DFT results

r²SCAN+rVV10 predicts that Mg3Se2S (C2) has a V/N of 24.8 Å^3/atom.

r2SCAN gives the (110) surface of Ca5Pb2O8 (Immm) a surface energy per unit area of 0.60 J m⁻².

As measured, CaSnO3 (Pnma) has an optical gap of 4.44 eV (perovskite) and a density of 5.572 g/cm³ (perovskite type, X-ray cell volume). HSE06 predicts that the calcium tin oxide CaSnO3 (Pnma) has a calculated minimum direct band gap of 4.32 eV, a calculated E_gap with SO coupling of 4.23 eV, a density of 5.57 g cm⁻³ and a formation energy ΔE_cp relative to the most competing phases of -9 meV atom⁻¹.

HSEsol gives Mg2ZnO3 (Pnma) a formation energy from the elements of -2.43 eV per atom.